DFT results

beta-Si3N4 (P63/m), C on Si's site next to Hf on Si's site, charge -1, spin 1/2, about Cs symmetry, nucleus: N with 3 Si at 1.73 to 1.75 Å, 3.84 Å from the atom with the most spin, mean of 2 alike
functional: HSE
smallest-magnitude principal value of the ¹⁴N hyperfine tensor: 6.12 MHz
¹⁴N A-tensor eigenvalue of intermediate magnitude: 6.15 MHz
largest-magnitude principal component of the nitrogen-14 hyperfine interaction: 7.32 MHz
part of the ¹⁴N hyperfine constant a_iso due to core-electron spin polarization: -0.21 MHz

the reaction Mo(C6H6)* → Mo(cyclo[CCHCHCHCHCH])* + H* on Si-terminated Mo3Si(110) precovered with 17.7 Si per nm², 1.35 nm² cell
functional: rev-vdW-DF2
remark: this method puts whole depositions too far uphill; the surface itself rearranges; the layer rearranges into a lower form than its reference; the search may have missed a lower arrangement of the layer
surface reaction energy ΔE, each adsorbate in its own cell: 0.09 eV